First-principles data

crystal & symmetry & system & method & work function φ [eV] \\
\hline
(112) HfNiSi2 surface & P4/nmm, #129 & spin-paired calculation & DFT-r2SCAN & 4.44 \\
BaAg4Ga2 & I4/mmm & (310) surface & DFT-r2SCAN & 2.78 \\